Computed values

[r2SCAN] CuAuGe (P4/nmm, #129): calculated band gap = 0.00 eV
[r2SCAN] CuFe5N4 (P1, #1): maximum atomic magnetic moment μ_max = 3.06 μ_B, net magnetization = 0.00 T, energy of the lowest non-ferromagnetic order relative to the ferromagnetic state = -206 meV per magnetic atom
[r²SCAN+rVV10] Ga2GeSb (P3m1, #156): calculated band gap = 0.00 eV
[r2SCAN] GaRuO4 (I-4m2, #119): maximum atomic magnetic moment μ_max = 1.38 μ_B, net magnetization = 0.00 T, energy of the lowest non-ferromagnetic order relative to the ferromagnetic state = -77 meV per magnetic atom
[r²SCAN+U+rVV10] AuCrF7 (P1, #1): ρ = 5.11 g/cm3, energy relative to competing phases = 90 meV/atom
[r2SCAN] Ca2MgO3 (Immm): formation energy = -2.87 eV/atom
[r²SCAN+rVV10] Cr2SnBi4 (P-3m1): average volume per atom = 27.7 Å³/atom
[r²SCAN+rVV10] CoFeSe3 (Pmn2_1, #31): maximum atomic magnetic moment μ_max = 3.13 μ_B, net magnetization = 0.11 T, absolute spin polarisation at the Fermi level = 47 %
[r2SCAN] Nb2Si (I4/mcm), no spin: ρ = 7.26 g/cm3, E_coh per atom = 6.48 eV/atom, Fermi-level density of states = 0.596 per eV per atom
[r²SCAN+rVV10] Ru2Pd3Sb5 (P2_1/c, #14): formation energy = -0.32 eV/atom
[r2SCAN] ScPdB (Cmmm, #65): average volume per atom = 13.3 Å³/atom
[r²SCAN+rVV10] Tl2YAuS3 (C2/c): magnetic moment per atom = 0.00 μB/atom